DFT results

| formula | space group | theory | result |
|---|---|---|---|
| GdRu4B4 | I41/acd, tetragonal | r2SCAN | Vzz(Gd) -5.87 ×10²¹ V/m²; EFG asymmetry (Gd) 0.29; size of the Gd NMR quadrupolar coupling CQ 180 MHz; frequency of the uppermost Gd NQR line 91.4 MHz; Vzz(Ru) -5.66 ×10²¹ V/m²; EFG asymmetry (Ru) 0.82 |
| Na3CuAs3 | C2/m, monoclinic | r2SCAN | Vzz(Cu) 1.22 ×10²¹ V/m²; EFG asymmetry (Cu) 0.86; size of the Cu NMR quadrupolar coupling CQ 6.47 MHz; frequency of the uppermost Cu NQR line 3.62 MHz |
| Zr6ON | P-31c, trigonal | r2SCAN | Vzz(Zr) -6.69 ×10²¹ V/m²; EFG asymmetry (Zr) 0.28; size of the Zr NMR quadrupolar coupling CQ 28.5 MHz; frequency of the uppermost Zr NQR line 8.41 MHz; Vzz(O) -0.16 ×10²¹ V/m²; EFG asymmetry (O) 0.00 |
| Tl2CaMgBr6 | R-3, rhombohedral | r2SCAN+rVV10 | Vzz(Tl) 6.66 ×10²¹ V/m²; EFG asymmetry (Tl) 0.00; Vzz(Ca) 0.73 ×10²¹ V/m²; EFG asymmetry (Ca) 0.00; size of the Ca NMR quadrupolar coupling CQ 0.725 MHz; frequency of the uppermost Ca NQR line 0.155 MHz |